1. ferrous aluminate (Imma): r2SCAN+U magnetic moment per atom 0.0 Bohr magnetons per atom